Simulation summary

[DFT (LDA)] UHg2 (P6/mmm) (remark: doubtful: it includes the strain energy of another functional's geometry): E_f = 0.11 eV atom⁻¹ [measured: formation enthalpy = -3.9 kcal/mol, or -0.0564 eV/atom]
[PET-OMAD-S+D3(BJ) (machine-learned potential)] Rb2NaIrBr6 (P-3m1): E_f = -1.36 eV atom⁻¹
[DFT-r2SCAN] Ti3Se (I-4): E_f = -0.72 eV atom⁻¹
[MS0] CuAg3Si2S2Se4 (P1) (remark: doubtful: it includes the strain energy of another functional's geometry): E_f = -0.26 eV atom⁻¹